{"formula": "RuAl", "sg": "Pm-3m", "case": "step along [011] on the Al-ended (100) surface, unreconstructed, one layer high, from the vicinal (6 -1 1) surface with terraces 12.6 Å wide, third lowest-energy edge termination in PBEsol at midway chemical potentials, whose least coordinated atom is Al with 7 neighbours, with 1 fewer Al atom per period than the crystal and its terraces would have, mean over the Ru atoms with 13 neighbours within 3.09 Å", "xc": "DFT-PBEsol", "displacement u_⊥ from the bulk lattice site (normal to the vicinal plane, positive outwards) [Å]": 0.07, "average relative bond-length change Δd/d_bulk [%]": -0.5, "centre of gravity of the occupied d states referenced to the Fermi energy [eV]": -2.36}